Task: estimate the PBEsol result for ilmenite sodium antimonate [No. 148] (+0.5% biaxial strain in the (0001) plane) (remark: doubtful).
Answer: directionally averaged hole effective mass (harmonic mean) 4.481 m₀

Q: What does WC give for GeCS4 [No. 82]?
A: The electron band mass is 0.79 m₀.

Task: estimate the PBEsol result for GaAlSc2N4 [No. 8].
Answer: electron band mass 0.39 m₀

Task: estimate the r²SCAN result for a 2D sheet of CuSnO2.
Answer: lowest optical-branch frequency at the BZ center (negative for an imaginary mode) 159.0 1/cm